Compound	System	Functional	Remark	Result
an O vacancy holding one H in amorphous In-Y oxide (In:Y = 5:1)	6 sampled sites that can trap electrons, Fermi level at the conduction band minimum	HISS	a learned potential made the glass; not checked against measurements	share of sites whose stable charge is +1 100 %
H_i in a-In-Ga-Sn-O (In:Ga:Sn = 4:1:1)	14 sampled sites that can trap electrons, Fermi level at the conduction band minimum	HSE06 (relaxed in HSE06)	a learned potential made the glass; not checked against measurements	share of sites whose stable charge is +1 100 %
H_i in a-In-Hf-Zn-O (In:Hf:Zn = 3:1:2)	18 sampled sites that can trap electrons, Fermi level at the conduction band minimum	DD-PBE0	a learned potential made the glass; not checked against measurements	share of sites whose stable charge is +1 72 %; share of sites whose stable charge is -1 28 %
interstitial H in amorphous In-Sn oxide (In:Sn = 9:1)	18 sampled sites that can trap electrons, Fermi level at the conduction band minimum	DFT (r2SCAN)	a learned potential made the glass; not checked against measurements	share of sites whose stable charge is +1 100 %